Compound & Space group & Functional & Remark & Result \\
\hline
ScAu8 & #139 & r2SCAN & - & net magnetic moment 0.0 μB/atom \\
brucite-type ferrous hydroxide & - & derived from the RPA on the spins' coupling (on r2SCAN+U's orbitals) & too small to rank the orders & lead of the best antiparallel order over parallel spins by the RPA 0.0 meV per magnetic atom \\
Nb2MoO6 & #13 & r2SCAN+U & the magnetic order is undecided & largest atomic moment 1.80 μB; magnetisation 0.00 T; lead of parallel spins over the best other order -1 meV per magnetic atom \\
Ba3(AsO4)2 (barium arsenate) & #166 & AFQMC on cohesion (against r2SCAN) & - & correction by AFQMC to the cohesive energy 0.00 eV per atom \\